| Compound | System | Functional | Remark | Result |
|---|---|---|---|---|
| amorphous InGaZnO4 (a-InGaZnO4) | Ga atom (bonded to 4 O; 3.40 Å from the defect) at an O vacancy holding two H (charge 0; as two H on metals; the missing O was bonded to 2 In, 1 Ga and 1 Zn; nearest metals In at 2.1 Å, Zn at 2.2 Å, Ga at 2.3 Å, In at 2.6 Å and Zn at 3.0 Å) | LAK on r2SCAN geometries | such values missed their lab check; a learned potential made the glass; the sign means little, as η is near 1 | quadrupole coupling C_Q of ⁷¹Ga 21.9 MHz |
| α-Al2O3 (0001) (hydroxylated, bridging OH: 15.3 nm⁻²) | Si atom (in ClHSi; bonded to H and Cl, and to 2 O of the surface) of the adsorbed product of the step O-H* + O-SiHCl2* → (O)2SiHCl* + HCl (earlier: SiHCl3 binds at O-H and loses Cl as HCl), coverage 0.73 per nm² | r2SCAN ΔSCF on r2SCAN+rVV10 geometries | not checked against measurements; the product may have lower forms | core-level Si 2p3/2 binding-energy shift (relative to Si bonded to H and 3 Cl in gaseous SiHCl3) -3.47 eV; initial-state part of the Si 2p3/2 shift (relative to Si bonded to H and 3 Cl in gaseous SiHCl3) -2.73 eV; final-state (screening) part of the Si 2p3/2 shift (relative to Si bonded to H and 3 Cl in gaseous SiHCl3) -0.74 eV |